First-principles data

| Compound | Symmetry | System | Theory | Remark | Result |
|---|---|---|---|---|---|
| ZrB2 | P6/mmm | AlB2-type structure, in shear on (11-22) along [-1-123], other stresses relaxed | r²SCAN | this method missed its lab check | τ_ideal (true shear stress, first peak) 41.4 GPa; theoretical strength as a fraction of the shear modulus (τth/μ) 0.221 |
| Si | Fd-3m | ordered substitutional alloy with As occupying 1/16 of the Si sites, neutral Si15As cell of symmetry F-43m, in shear on (111) along [11-2], other stresses relaxed | GGA-PBEsol | not checked against measurements; earlier instabilities weren't tested | τ_ideal (true shear stress, first peak) 5.97 GPa; engineering shear strain at peak shear stress 31.5 %; relative change in theoretical shear strength compared with the undoped material -10.9 % |